DFT results

formula & case & theory & remark & result \\
\hline
the reaction Mo(N(CH3)2)2* + H* → Mo(N(CH3)2)* + HN(CH3)2* on Si-terminated tetragonal MoSi2(112) & - & harmonic transition-state theory on rev-vdW-DF2 & this method missed its lab check on barriers & log10 of the forward rate constant in s⁻¹ (200 °C, per site at unit coverages) -4.9; log10 of the forward rate constant in s⁻¹ (300 °C, per site at unit coverages) -1.7; log10 of the forward rate constant in s⁻¹ (400 °C, per site at unit coverages) 0.5; log10 of the backward rate constant in s⁻¹ (300 °C, per site at unit coverages) 4.4 \\
adsorbed Sb monomer on clean θ-TaN(0001) (Ta-terminated) & - & rev-vdW-DF2 & - & distance to the nearest Ta atom (at its lowest site) 2.83 Å; height above the clean surface's outermost atom (at its lowest site) 2.24 Å; Bader charge (at its lowest site) -0.53 e; magnitude of its Hirshfeld spin moment (at its lowest site) 0.00 μB \\
a-In-Zn-O (cation ratio In:Zn = 1:1) & O atom (neighbours Zn at 1.97 Å (which has 4 O), In at 2.15 Å (5 O), In at 2.22 Å (6 O), In at 2.28 Å (5 O); 5.39 Å from the defect) at an O vacancy holding one H (charge 0; as H on metal; the missing O was bonded to 2 In and 2 Zn; nearest metals In at 2.0 Å, Zn at 2.1 Å, In at 2.2 Å, Zn at 2.3 Å and Zn at 3.0 Å) & r²SCAN & a learned potential made the glass; it may ionize in a larger cell; this form is never the stable one in HSE06 & net s spin on the atom (in its PAW sphere) 0.006 electrons; net p spin on the atom (in its PAW sphere) 0.062 electrons \\
InN & $\mathrm{Fe_{i}}$ defect & r2SCAN with HSE06 band edges & a lower state may be missing; a charge may not be stable; a further charge may be stable; this method missed its lab check & highest stable charge 3 e \\
heavily aluminum-doped 3C-SiC (F-43m, doping concentration 3.0×10²¹ cm⁻³, 6.25% Si-site substitution) & periodic array of neutral dopants, at the undoped r2SCAN lattice, no spin-orbit coupling & LAK on r2SCAN geometries & not checked against measurements & shift of the valence band edge on doping (aligned at the host's cores) 0.143 eV; spectral weight kept by the valence band edge 93 %; share of the valence band edge on Al 3.2 %; shift of the conduction band edge on doping (aligned at the host's cores) 0.130 eV; spectral weight kept by the conduction band edge 99 %; share of the conduction band edge on Al 3.3 % \\
V_O+2F near the interface of a-SiO$_{2}$ on a-InGaZnO$_{4}$ (model 2) & 1.2 Å into the amorphous InGaZnO4 from interface 1 & HSE & one site in one model; the defect moves or rebonds away from this site; a nearby site is lower; a lower structure may be missing; not checked against measurements & binding energy (positive if bound) relative to 2 separate atoms of interstitial F 7.0 Å into the amorphous InGaZnO4 (Fermi level at the VBM of amorphous InGaZnO4) -4.12 eV; binding energy (positive if bound) relative to 2 separate atoms of interstitial F 7.0 Å into the amorphous InGaZnO4 (Fermi level at mid-gap of amorphous InGaZnO4) 2.04 eV; binding energy (positive if bound) relative to 2 separate atoms of interstitial F 7.0 Å into the amorphous InGaZnO4 (Fermi level at the CBM of amorphous InGaZnO4) 2.04 eV \\
neutral Cu atom interacting with a second neutral Cu atom in vacuum & lowest electronic state found, head-on collision, by centre-of-mass energy & scalar-relativistic PBE0 & not checked against measurements & distance of closest approach (at 1 eV) 1.694 Å; distance of closest approach (at 3 eV) 1.600 Å; distance of closest approach (at 10 eV) 1.425 Å; distance of closest approach (at 30 eV) 1.220 Å; distance of closest approach (at 100 eV) 0.975 Å; distance of closest approach (at 300 eV) 0.760 Å \\
[Au(C$_{2}$O$_{4}$)(H$_{2}$O)]⁻ in aqueous solution & linear, singlet, ligand bound by 1 carboxyl O; ligand, in any protonation state: oxalate & B3LYP-D4/C-PCM with no outer waters & - & bond length from Au to the ligand's carboxyl O 2.030 Å; bond length from Au to water 2.091 Å \\
substitution step from [TaO(OH)$_{3}$(H$_{2}$O)$_{2}$] + HF to [TaF(OH)$_{4}$(H$_{2}$O)] + H$_{2}$O in water & - & PBE0-D3(BJ)/SMD//B3LYP-D4 with no outer waters & not checked against measurements, and ωB97M-V/SMD's mean absolute error on binding constants is 8.1 log units & log10 of the equilibrium constant at 25 °C 10.5 \\
single Mg atom on suspended single-layer 1T-SnS$_{2}$ with one V_S in the top face & - & HSE06+rVV10 on r2SCAN+rVV10 geometries & not checked against measurements; a lower state that displaces an atom of the sheet isn't counted & barrier to pass through the sheet from its deepest site 2.30 eV \\
a-SiCN:H (39 at.% H, Si$_{36}$N$_{22}$C$_{28}$H$_{54}$) & reaction Si-H + CH3OH → Si-OCH3 + H2 of one molecule with one Si-H bond, mean over 3 typical bonds & rev-vdW-DF2 on r2SCAN+rVV10 geometries & barely checked against measurements; the glass is a bond-switching model; probably about 0.2 eV too low, to judge by coupled cluster on molecules & transition-state energy (relative to the free gas and the empty glass) 1.37 eV; activation barrier (from the molecule's lowest state beside the bond) 1.90 eV \\
amorphous In-Ga-Zn oxide (In:Ga:Zn = 4:2:3) & O atom (bonded to 1 In, 1 Ga and 2 Zn; 3.83 Å from the defect) at interstitial H (charge +1; as a hydroxyl; nearest metals Zn at 2.4 Å, In at 2.5 Å, Zn at 2.5 Å, In at 2.6 Å and In at 2.6 Å) & r²SCAN & such values missed their lab check; a learned potential made the glass; the sign means little, as η is near 1 & quadrupole coupling C_Q of ¹⁷O -2.13 MHz; field-gradient asymmetry η 0.94 \\